According to r²SCAN, PdPt4Zn2 (space group R-3m) has a bulk resistivity times mean free path along the axis where the product is largest of 30.1 ×10⁻¹⁶ Ω m².

At the r²SCAN level, Sc2GaAl2 (space group Amm2) shows a bulk resistivity times mean free path along the axis where the product is largest of 23.1 ×10⁻¹⁶ Ω m².

At the r²SCAN level, tetragonal Cu₃GaSe₄ (space group I4̄2m) shows a bulk resistivity times mean free path along the axis where the product is largest of 16.5 ×10⁻¹⁶ Ω m².

According to r²SCAN, Ce5NdN6 (space group C2/m) has a bulk resistivity times mean free path along the axis where the product is largest of 23.0 ×10⁻¹⁶ Ω m² and a degree of transport spin polarisation of -61 %.

According to r²SCAN, tetragonal CrCo₂Rh₉ (space group P4/mmm) has a bulk resistivity times mean free path along the axis where the product is largest of 7.08 ×10⁻¹⁶ Ω m² and a degree of transport spin polarisation of -13 %.

According to r²SCAN, Ca2NiIr3Sb4 (space group P-4m2) has a bulk resistivity times mean free path along the axis where the product is largest of 63.6 ×10⁻¹⁶ Ω m².

According to r²SCAN, hexagonal Nb₄SnB₂P (space group P6̄m2) has a bulk resistivity times mean free path along the axis where the product is largest of 22.1 ×10⁻¹⁶ Ω m².

At the r²SCAN level, tetragonal TiTa₃Mn₂ (space group P4/mmm) shows a bulk resistivity times mean free path along the axis where the product is largest of 22.6 ×10⁻¹⁶ Ω m².

At the r²SCAN level, tetragonal Ca₂AgGa₇ (space group P4mm) shows a bulk resistivity times mean free path along the axis where the product is largest of 147 ×10⁻¹⁶ Ω m².

According to r²SCAN+rVV10, hexagonal Nd₃TiSb₅ (space group P6₃/mcm) has a bulk resistivity times mean free path along the axis where the product is largest of 52.5 ×10⁻¹⁶ Ω m².

According to r²SCAN, tetragonal ZrPd₆Al (space group P4/mmm) has a bulk resistivity times mean free path along the axis where the product is largest of 25.5 ×10⁻¹⁶ Ω m².

According to r²SCAN+rVV10, orthorhombic Y₄Bi₃P (space group Cmmm) has a bulk resistivity times mean free path along the axis where the product is largest of 82.5 ×10⁻¹⁶ Ω m².